| Compound | System | Method | Remark | Result |
|---|---|---|---|---|
| ZrF4(CO) → ZrF3(CO) + F (gas phase) | - | B2GP-PLYP-D3(BJ)//ωB97X-D3(BJ) | not checked against measurements | bond dissociation energy (BDE) at 0 K 6.49 eV |
| zircon-type hafnium silicate | Hf-site La (La_Hf), ground-state configuration in each charge state | HSE | the supercell may bias an open shell's anisotropy; not checked against measurements | rate of change of formation energy with (001) in-plane biaxial tensile strain at charge 0 -317 meV/%; lowest slope of formation energy vs. tensile strain among defect orientations, uniaxial stress along [100], charge 0 -165 meV/%; strain derivative of the defect formation energy for uniaxial stress along [100] (tensile strain positive), charge state 0, maximum over defect orientations -137 meV/% |
| bare Ru(0001) | reaction Ru(dmpd)2 → C14H21Ru* + H* (by C-H scission; Ru(dmpd)2 = bis(2,4-dimethylpentadienyl)ruthenium) at a full inhibitor layer of aniline (bound by aniline → C6H6N* + ½ H2; 1.9 per nm²), 1.57 nm² cell | r2SCAN+rVV10 | - | interatomic distance between the reacting carbon and hydrogen atoms at the transition state 1.53 angstrom; interatomic distance between the reacting hydrogen and ruthenium atoms at the transition state 1.67 angstrom; interatomic distance between the reacting carbon and ruthenium atoms at the transition state 2.72 angstrom |
| amorphous multicomponent oxide with In, Ga and Zn cations in a mole ratio of 2:3:1 | In atom (neighbours O at 2.09, 2.10, 2.12, 2.21 and 2.31 Å; nearest metal Ga at 3.13 Å; 2.37 Å from the defect) at an O vacancy (charge +1; the missing O was bonded to 2 In and 2 Ga; nearest metals In at 2.0 Å, In at 2.4 Å, Ga at 2.4 Å, Ga at 2.7 Å and Zn at 3.1 Å) | LAK on r2SCAN geometries | not checked against measurements; a learned potential made the glass; it may ionize in a larger cell; the isotropic part lacks core polarization; this form is never the stable one in HSE06 | isotropic ¹¹⁵In HFCC 345 MHz; principal ¹¹⁵In hyperfine coupling constant of least magnitude 331 MHz; intermediate-magnitude principal value of the ¹¹⁵In hyperfine tensor 333 MHz; A_max(¹¹⁵In) (hyperfine principal value of largest magnitude) 372 MHz |
| Mg-doped polar orthorhombic ZrO2 (Pca2₁) with Mg on 3.12% of cation sites and charge-compensating vacancies on 1.56% of O sites | ε = -1% (biaxial), (111) film, Zr31MgO63 SQS supercell, uniform P reversal along the tetragonal-mediated path | GGA-PBEsol | the same calculation in r2SCAN+rVV10 missed its lab check; real films switch at far lower fields | intrinsic coercive field from max. dE/dP along the path, forward switching 8.6 MV/cm; intrinsic coercive field from the maximum slope of the switching path, backward 6.8 MV/cm |
| surface reaction CCHCHCHCHO* + O* ⟶ CCHCHCHCO* + OH* on the Rh(211) slab | - | optB88-vdW//rev-vdW-DF2 | not checked against measurements | ΔrE for separately adsorbed species -0.41 eV |
| N dopant at the O site of amorphous In-Zn-O with cation ratio In:Zn = 1:3 | O site, host d(O–Zn) = 1.92, 1.96, 1.99, 2.02 Å, EF = E_CBM, μ = ½E(N2) and ½E(O2) | r²SCAN | a learned potential made the glass; not checked against measurements, and a related check on crystals missed; one site in one model | charged-state formation energy (q = +1) 4.60 eV |
| adsorbed Al(N(CH3)2)F2 on the mixed Al–Ir-terminated (110) facet of IrAl | - | detailed balance with unit sticking on optB88-vdW//rev-vdW-DF2 | the same calculation in rev-vdW-DF2 missed its lab check on binding energies | base-10 logarithm of the desorption rate constant in s⁻¹ at 200 °C -9.7; base-10 logarithm of the desorption rate constant in s⁻¹ at 300 °C -4.8; base-10 logarithm of the desorption rate constant in s⁻¹ at 400 °C -1.4 |